crystal & method & remark & 0 K thermochemical threshold energy [eV] \\
\hline
the gas-phase dissociative ionization e⁻ + Zr(SiH3)Cl3 → ZrCl3 + SiH3⁺ + 2 e⁻ & CCSD(T)//ωB97X-D3(BJ) & not checked against measurements & 10.46 \\
gas-phase dissociative electron attachment e⁻ + ZnMe(OH) → Zn(OH)⁻ + CH3 & ωB97M-V//ωB97X-D3(BJ) & not checked against measurements & 1.70 \\